Computed values

Task: estimate the binary-encounter-Bethe (BEB) theory on G0W0 levels//ωB97X-D3(BJ) result for gaseous InCl2(iPr-amd) (name: dichloro(N,N'-diisopropylacetamidinato)indium) (remark: not checked against measurements).
Answer: electron-impact total ionization cross section (TICS) at 10 eV 0.209 Å², electron-impact total ionization cross section (TICS) at 12 eV 1.22 Å², electron-impact total ionization cross section (TICS) at 15 eV 5.07 Å², electron-impact total ionization cross section (TICS) at 20 eV 13.3 Å², electron-impact total ionization cross section (TICS) at 30 eV 25.1 Å² and electron-impact total ionization cross section (TICS) at 50 eV 35.0 Å²